MgAg3 [#65] by LAK => D(E) averaged from about 0.2 eV below to about 0.2 eV above EF 0.263 states/eV per atom, average Fermi velocity 11.75 10⁵ m/s
TiVSi2 [#71] by DFT (PBEsol) => D(E) averaged from about 0.2 eV below to about 0.2 eV above EF 0.635 states/eV per atom, average Fermi velocity 4.108 10⁵ m/s
SnCuPF [#123], +3% shear, axes [001] and [100] by DFT (PBEsol) => D(E) averaged from about 0.2 eV below to about 0.2 eV above EF 0.140 states/eV per atom, energy relative to the unstrained structure 0.967 meV atom⁻¹, shearing stress 0.605 GPa
CoRu [#166], at the lattice parameters of CoFe by DFT-LDA => D(E) averaged from about 0.2 eV below to about 0.2 eV above EF 0.938 states/eV per atom, average Fermi velocity 5.673 10⁵ m/s, largest atomic spin magnetic moment 0.000 μ_B
Pb3GeSn2 [Imm2], +3% shear strain between [100] and [010] by DFT (PBE) => D(E) averaged from about 0.2 eV below to about 0.2 eV above EF 0.256 states/eV per atom, energy relative to the unstrained structure 0.966 meV atom⁻¹, shearing stress 0.268 GPa
PdNiSi [#189] by DFT-LDA => D(E) averaged from about 0.2 eV below to about 0.2 eV above EF 0.238 states/eV per atom
PdCuIn [P3m1] by DFT (PBEsol) => D(E) averaged from about 0.2 eV below to about 0.2 eV above EF 0.354 states/eV per atom, average Fermi velocity 8.403 10⁵ m/s
Ir4SiGe3 [Cm], on the lattice of Co4SiGe3 by DFT (PBE) => D(E) averaged from about 0.2 eV below to about 0.2 eV above EF 0.346 states/eV per atom
TiNbMo2N4 [Cm], at 4.5 GPa by DFT (PBEsol) => D(E) averaged from about 0.2 eV below to about 0.2 eV above EF 0.439 states/eV per atom
VMgAs [#5], at the lattice parameters of VInAs by DFT (PBEsol) => D(E) averaged from about 0.2 eV below to about 0.2 eV above EF 0.856 states/eV per atom
Ta2TiC3 [P-3m1] by DFT (PBE) => D(E) averaged from about 0.2 eV below to about 0.2 eV above EF 0.312 states/eV per atom, Drude plasma energy ħω_p averaged over directions 6.554 eV, intraband plasma energy for polarisation parallel to the basal plane 6.508 eV, unscreened plasma frequency along c 6.646 eV, mean ρ0 × λ over crystal directions 8.857 10⁻¹⁶ Ω m², ρλ perpendicular to the c-axis 8.944 10⁻¹⁶ Ω m²
Heusler MnAu2Al by DFT-LDA => D(E) averaged from about 0.2 eV below to about 0.2 eV above EF 0.380 states/eV per atom, average Fermi velocity 7.862 10⁵ m/s, spin polarization near EF -18.73 %, largest atomic spin magnetic moment 3.417 μ_B
CuSe [#129] by r2SCAN+D3(BJ) => D(E) averaged from about 0.2 eV below to about 0.2 eV above EF 0.678 states/eV per atom, average Fermi velocity 4.692 10⁵ m/s, ΔE (vs. P63/mmc phase) 49.35 meV atom⁻¹
NbSi4C5 [I-4m2] by GFN1-xTB (tight binding) => D(E) averaged from about 0.2 eV below to about 0.2 eV above EF 0.457 states/eV per atom
KNaInHg [#129], at the lattice parameters of SrNaInHg by r2SCAN meta-GGA => D(E) averaged from about 0.2 eV below to about 0.2 eV above EF 0.604 states/eV per atom
Mo2Pt3Pd [#25], +2% isotropic strain within the (001) plane by LDA (VWN) => D(E) averaged from about 0.2 eV below to about 0.2 eV above EF 0.641 states/eV per atom
HfSiGe2 [#115] by DFT-LDA => D(E) averaged from about 0.2 eV below to about 0.2 eV above EF 0.486 states/eV per atom, average Fermi velocity 3.034 10⁵ m/s
ZrTiSi2 [P21/m], +1.6% biaxial strain in the (001) plane, other dimensions held by vdW-DF-C09 => D(E) averaged from about 0.2 eV below to about 0.2 eV above EF 0.310 states/eV per atom
Pd4PtGe [#187] by DFT (PBEsol) => D(E) averaged from about 0.2 eV below to about 0.2 eV above EF 0.810 states/eV per atom
ordered GaP0.2As0.4Sb0.4 [#160], at a pressure of 1.5 GPa by DFT (PBE) (remark: doubtful) => D(E) averaged from about 0.2 eV below to about 0.2 eV above EF 0.029 states/eV per atom
Hf2Ti2CN3 [#166] by rev-vdW-DF2 => D(E) averaged from about 0.2 eV below to about 0.2 eV above EF 0.317 states/eV per atom
CaZn2Sb2 [#164], at a pressure of 2 GPa by DFT (PBEsol) (remark: doubtful) => D(E) averaged from about 0.2 eV below to about 0.2 eV above EF 0.046 states/eV per atom
NbSnS2Se2 [#156] by r2SCAN meta-GGA => D(E) averaged from about 0.2 eV below to about 0.2 eV above EF 0.395 states/eV per atom
In2GaAlSe6 [R3], +2.25% uniaxial strain along [0001] by DFT (PBE) (remark: doubtful) => D(E) averaged from about 0.2 eV below to about 0.2 eV above EF 0.015 states/eV per atom
PtPdGeSi [#31] by DFT (PBE) => D(E) averaged from about 0.2 eV below to about 0.2 eV above EF 0.246 states/eV per atom
Ti4MoN5 [#166], -1% isotropic strain within the (0001) plane by DFT (PBE) (remark: doubtful) => D(E) averaged from about 0.2 eV below to about 0.2 eV above EF 0.405 states/eV per atom, energy relative to the unstrained structure 3.316 meV atom⁻¹
TaNbN2 [Pmm2] by optB86b-vdW => D(E) averaged from about 0.2 eV below to about 0.2 eV above EF 0.061 states/eV per atom
LuCoGa5 [#123], -3% strain along the [001] axis, no transverse cell relaxation by DFT (PBEsol) => D(E) averaged from about 0.2 eV below to about 0.2 eV above EF 0.296 states/eV per atom
EuAgBi [P63/mmc], +3% biaxial strain in the (0001) plane by DFT (PBE) (remark: doubtful) => D(E) averaged from about 0.2 eV below to about 0.2 eV above EF 0.202 states/eV per atom, spin polarization near EF 36.31 %
PtVCSn [P3m1], at 12 GPa by DFT (PBEsol) => D(E) averaged from about 0.2 eV below to about 0.2 eV above EF 0.612 states/eV per atom
MnFePtCo5 [Pmmm], +1% uniaxial strain along [010] by SCAN => D(E) averaged from about 0.2 eV below to about 0.2 eV above EF 0.564 states/eV per atom, spin polarization near EF -46.07 %, largest atomic spin magnetic moment 3.636 μ_B
PtSiCSn [#156] by rev-vdW-DF2 => D(E) averaged from about 0.2 eV below to about 0.2 eV above EF 0.289 states/eV per atom